With HSE06+D3(BJ), we obtain for a substitutional Be impurity at the Sb site (Be_Sb) in tetradymite-type Sb₂SeTe₂ (space group R3̄m, #166) (substitution level 1/14) (remark: doubtful) a substitutional energy of 0.68 eV.

Calculations on a neutral Te vacancy (V_Te) (next to 3 Ge) in trigonal Ge₂Bi₂Te₅ (36-atom supercell) with rev-vdW-DF2 yield a computed HOMO-LUMO gap of 0.027 eV.

With DFT (r2SCAN), we obtain for Sn substituting for Bi (8-fold site) in CaCuBi2 (space group P4/nmm) (1 in 16) a substitutional energy of 0.25 eV.

With DFT (PBEsol), we obtain for trigonal PbZnTe₂ (space group P3m1, #156) (remark: doubtful: it includes the strain energy of another functional's geometry) a formation energy from the elements of -0.18 eV/atom.

With DFT (r2SCAN), we obtain for Mn substituting for Ru in V3Mo2Ru (space group P4/mmm) (1 in 4) a density of states N(E) averaged over approximately E_F ± 0.4 eV of 0.627 states/eV per atom.

Calculations on a neutral Sc-on-Pd antisite in Sc4Pd2AgGa (space group R-3m) (32-atom cell) with DFT (PBEsol) yield a density of states N(E) averaged over approximately E_F ± 0.4 eV of 0.878 states/eV per atom.

Calculations on a substitutional I impurity at the S site (I_S) in 2H-NbS₂ (substitution level 1/16) with HSE12s (remark: doubtful: the cells may differ in a second way, such as a distortion that only some of them made, so their differences needn't come from the stated change) yield a density of states N(E) averaged over approximately E_F ± 0.4 eV of 0.427 states/eV per atom.

With DFT (r2SCAN), we obtain for rhombohedral Hf₃SnS₈ (space group R3̄m, #166) a ΔE_mix vs. Fd3̄m SnS₂ and Fd3̄m HfS₂ of 43.61 meV atom⁻¹.

Calculations on the (11-20) surface of PdNiSn2 (space group P-3m1) (8.0 Å film) with DFT (PBEsol) yield an electron work function of 4.53 eV.

With DFT (r2SCAN), we obtain for a substitutional In impurity at the Ga site (In_Ga) (8-fold site) in triclinic SrLaGa₂ (space group P1̄, #2) (substitution level 1/16) a substitutional energy of 0.09 eV.

Calculations on a neutral native Ba interstitial (Baᵢ) in hexagonal Ba₄CaAl₅Sn (space group P6̄m2, #187) (vs. pure elements, 33 atoms/cell) with DFT (PBEsol) yield an E_f of 2.05 eV.

Calculations on orthorhombic ordered Rb₂Zr₀.₅Ti₀.₅Sb₂ (space group I222, #23) with DFT (PBEsol) (remark: doubtful: the gap is so narrow that the bands may be inverted) yield a directionally averaged hole effective mass (harmonic mean) of 0.371 mₑ.

Calculations on a neutral Te vacancy (V_Te) (site 2 of 5) in a sheet of BiSb₃SeTe₅ (20-atom supercell) with DFT (r2SCAN) (remark: doubtful) yield an ionization potential (IP) of 4.52 eV.

Calculations on As substituting for S (site 1 of 4) in Hf4S4Se3Te (space group P3m1) (1 in 12) with HSE06+D3(BJ) yield a substitutional energy of 2.71 eV.

With DFT (PBEsol), we obtain for hexagonal LaPd₃In₂ (space group P6₃/mmc, #194) a single-crystal elastic constant C33 of 130.4 GPa, a single-crystal elastic constant C44 of 30.86 GPa and a polycrystalline Poisson's ratio ν (Hill average) of 0.365.

Calculations on a (101̄1)-oriented rhombohedral Co₃Cu₂ surface (space group R3̄m, #166) (8.5 Å thick film) with DFT (r2SCAN) yield a mean nearest-neighbour distance of 2.414 Å, a separation of the film's two opposite outermost atomic planes of 7.933 Å and a closest atom–atom distance of 2.359 Å.